Within r²SCAN, LiAgAl2Sn2Se8 (space group Imm2) (+1% uniaxial strain along [001]) is found to have a theoretical energy gap of 0.42 eV.
Within HSE06+D3, C8H12S4 (space group P-1) is found to have a theoretical energy gap of 2.81 eV.